DFT results

[PET-OMat-S+D3(BJ) (machine-learned potential)] B3 OZn, +1.2% biaxial strain parallel to (001): ΔE vs. the undeformed cell = 1.124 meV per atom, half-trace of the in-plane stress tensor (compression negative) = 1.201 GPa
[DFT (PBEsol)] delafossite ScCuO2 (R-3m), +3% biaxial strain in the (10-10) plane, other dimensions held: ΔE vs. the undeformed cell = 26.10 meV per atom, half-trace of the in-plane stress tensor (compression negative) = 10.66 GPa
[DFT (PBEsol)] Mg2Si (Fm-3m), -2.4% uniaxial strain along [111]: ΔE vs. the undeformed cell = 4.282 meV per atom, uniaxial tensile stress (negative in compression) = -2.704 GPa
[PET-OMAD-S+D3(BJ) (machine-learned potential)] zinc-blende CdTe, +1.5% biaxial strain parallel to (001): ΔE vs. the undeformed cell = 1.598 meV per atom, half-trace of the in-plane stress tensor (compression negative) = 0.516 GPa
[MACE-MPA-0 (machine-learned potential)] zinc-blende AlSb, ε = +3% along [110], all other strain components zero: ΔE vs. the undeformed cell = 7.245 meV per atom, uniaxial tensile stress (negative in compression) = 2.503 GPa
[Stillinger-Weber (force field)] zinc-blende SeZn (F-43m), uniaxial strain ε = -0.8% along [001]: ΔE vs. the undeformed cell = 0.275 meV per atom, uniaxial tensile stress (negative in compression) = -0.482 GPa
[SevenNet-0 (machine-learned potential)] cubic AlAs, ε = +4.5% along [001], all other strain components zero: ΔE vs. the undeformed cell = 14.09 meV per atom, uniaxial tensile stress (negative in compression) = 4.112 GPa
[GFN1-xTB (tight binding)] anatase O2Ti, +1% biaxial strain parallel to (001): ΔE vs. the undeformed cell = 1.324 meV per atom, half-trace of the in-plane stress tensor (compression negative) = 2.093 GPa